Computed values

oxygen vacancy, amorphous InGaZnO4, 270 K/ps cooling, S1 (168-atom structural model) by r2SCAN + transition-state theory (remark: a learned potential made the glass; not checked against measurements; corrected for the glass's own relaxation) => log10 of the defect diffusion coefficient in cm²/s for charge state +2 at 100 °C -20.7, log10 of the defect diffusion coefficient in cm²/s for charge state +2 at 200 °C -16.6, log10 of the defect diffusion coefficient in cm²/s for charge state +2 at 300 °C -13.9, log10 of the defect diffusion coefficient in cm²/s for charge state +2 at 400 °C -12.0
amorphous SiO2 bearing 4.1 OH groups per square nanometer, C atom (in C6H16HfN2; bonded to 2 H, N and C; one of 2 alike) of the adsorbed product of the step O-H* + O-Hf(NEtMe)3* → (O)2Hf(NEtMe)2* + HNEtMe (earlier: Hf(NEtMe)4 binds at O-H and loses NEtMe as HNEtMe), θ = 0.69 nm⁻² by r2SCAN on r2SCAN+rVV10 geometries (remark: one small patch, and a learned potential made the glass; the surface is metastable, as it has a lower form; the product may have lower forms) => net Bader charge of the carbon atom in the ground state 0.40 e, q_Bader(C) with the core hole (hole charge included) -0.72 e, ΔN_Bader of the adsorbate (core-hole state minus ground state, overestimates charge transfer) 0.10